CaZrGeO5 (P-1), Sb substituting for Ge (Sb_{Ge}), in the growth that favours it most by r2SCAN with HSE06 band edges => charge-state +1 formation energy (EF at the VB maximum) -1.55 eV, charge-state 0 formation energy (EF at the VB maximum) 2.15 eV, charge-state -1 formation energy (EF at the VB maximum) 5.29 eV
ordered Bi2Te1.5Se1.5 (R3m) by r2SCAN + SOC (remark: The undoped crystal's own electrons and holes change the coefficient by 10 μV/K or more up to 10¹⁹ per cm³ at 300 K, up to 10²⁰ at 600 K and up to 10²⁰ at 900 K, and the second set's often at heavier doping and lower temperature too. Those values hang on the gap, and on giving electrons and holes the same relaxation time. r2SCAN usually makes a gap too narrow. HSE06 gives these bands a gap of 0.17 eV) => undoped conductivity σ along lattice vector c divided by scattering time τ at 300 K 0.044 ×10¹⁸ per Ω m s, undoped conductivity σ along lattice vector c divided by scattering time τ at 600 K 0.34 ×10¹⁸ per Ω m s, undoped conductivity σ along lattice vector c divided by scattering time τ at 900 K 0.77 ×10¹⁸ per Ω m s
beta-SrCN2, at 300 K by r2SCAN meta-GGA => % of heat-carrying phonon scattering from 4ph processes 11, Wigner coherence term as a percentage of total κL 1
MnIrTe4 (P2/m) by r2SCAN+rVV10 => magnitude of the Ir quadrupole coupling constant 143 MHz, highest NQR transition frequency for Ir 82.2 MHz
KNiIrF6 (Imma), 193Ir Mössbauer effect by r2SCAN meta-GGA => iridium quadrupole splitting Δ 1.47 mm/s, EFG tensor eigenvalue Vzz for Ir 9.37 ×10²¹ V/m², asymmetry parameter η of the Ir EFG tensor 0.29
TaPt6Al (P4/mmm) by r2SCAN meta-GGA => EFG tensor eigenvalue Vzz for Ta 0.40 ×10²¹ V/m², magnitude of the Ta quadrupole coupling constant 30.9 MHz, highest NQR transition frequency for Ta 6.62 MHz
Bi6SeO12 (R-3), Sn on Bi's site, in equilibrium with the phases into which the crystal would decompose by r2SCAN with HSE06 band edges => charge-state +1 formation energy (EF at the VB maximum) -0.23 eV
Fm-3m PbS(100) on Cmce Ba2PdF6(100) by r2SCAN+rVV10 with HSE06 band edges (remark: this method missed its lab check) => CBO (PbS − Ba2PdF6) -0.68 eV
InGaN (In content 18.75%)–AlGaN (Al content 25%) heterointerface grown on GaN(0001) by HSE06 + SOC (remark: this method failed a lab check: barrier for holes) => VBO (In0.1875Ga0.8125N − Al0.25Ga0.75N) 0.374 eV
VMnCo2 (P4/mmm) by r2SCAN + SOC => magnetocrystalline anisotropy constant -0.0032 MJ/m³, magnetocrystalline anisotropy energy -0.0002 meV per magnetic atom
MgMoTeO6 (P21212), at 300 K by r2SCAN+rVV10 => median speed of heat-carrying phonons along the lowest-κ direction 1.5 km s⁻¹
BiAuOTe (P4/nmm), 197Au Mössbauer spectrum by r2SCAN meta-GGA => gold quadrupole splitting Δ 0.21 mm/s, EFG tensor eigenvalue Vzz for Au 2.01 ×10²¹ V/m², asymmetry parameter η of the Au EFG tensor 0.00
CuNiMnSe3 (P21/m) by r2SCAN + SOC => orbital moment μL of Cu for spins parallel to [1 0 0.74] 0.004 μ_B, orbital moment μL of Ni for spins parallel to [1 0 0.74] 0.067 μ_B, orbital moment μL of Mn for spins parallel to [1 0 0.74] 0.024 μ_B, Cu orbital moment for magnetization along [3 0 −2] 0.003 μ_B, Ni orbital moment for magnetization along [3 0 −2] 0.059 μ_B, Mn orbital moment for magnetization along [3 0 −2] 0.021 μ_B
ZnO (P63mc) by r2SCAN meta-GGA => average Zn vibrational frequency ωav 184 cm-1
LaPdAgAu (R3m), 197Au Mössbauer effect by r2SCAN meta-GGA => gold quadrupole splitting Δ 1.93 mm/s, EFG tensor eigenvalue Vzz for Au 18.2 ×10²¹ V/m², asymmetry parameter η of the Au EFG tensor 0.00
orthorhombic LuFeO3 by r2SCAN + SOC => Fe orbital magnetic moment (spin quantization axis along c) 0.017 μ_B, orbital contribution to the Fe magnetic moment with spins oriented along the a axis 0.016 μ_B
Ca4Ta2O9 (P21/c), W on Ta's site, site 4e at 0.33 0.51 0.16 by r2SCAN with HSE06 band edges (remark: further charges may be stable) => ZPL position for hole capture by a center of charge 0 4.24 eV
Cu2AuGaSe4 (I-42m) by r2SCAN meta-GGA => magnitude of the Au quadrupole coupling constant 53.8 MHz, highest NQR transition frequency for Au 26.9 MHz
SnGeO4 (I41md), Sb on Sn's site, in the growth that favours it most by r2SCAN with HSE06 band edges (remark: further charges may be stable) => charge-state 0 formation energy (EF at the VB maximum) 0.32 eV
Ca(VO)2(PO4)2 (Fdd2) by r2SCAN+U => P a-axis RMS displacement at 298 K 0.063 Å, b-axis RMS displacement of P at 298 K 0.058 Å, u_rms,∥c(P, 298 K) 0.060 Å, O a-axis RMS displacement at 298 K 0.081 Å, b-axis RMS displacement of O at 298 K 0.083 Å, u_rms,∥c(O, 298 K) 0.086 Å
1T-CrS2 by r2SCAN + SOC => magnetocrystalline anisotropy constant -0.032 MJ/m³, magnetocrystalline anisotropy energy -0.010 meV per magnetic atom
KIrZnH6 (P312) by r2SCAN meta-GGA => magnitude of the Ir quadrupole coupling constant 71.4 MHz, highest NQR transition frequency for Ir 35.7 MHz
Cr3Mn (Immm) by r2SCAN meta-GGA (remark: elastically unstable) => elastic constant C23 10.2 GPa
ordered MoSe0.5S1.5 (P3m1) by HSE06 + SOC => intrinsic Seebeck coefficient along the c axis at 600 K 964 μV/K, intrinsic Seebeck coefficient along the c axis at 900 K 338 μV/K